Computed values

Calculations on a MnAgAl2(110) slab in P4/mmm (film 9.8 angstroms in thickness) with MS-B86bl yield a largest atomic spin magnetic moment of 3.596 μ_B.
With DFT-PBEsol, we obtain for the neutral Ba vacancy in BaMgO2 in P3121 (36-site supercell) a net spin magnetic moment per cell of 2 μ_B and a largest atomic spin magnetic moment of 0.167 μ_B.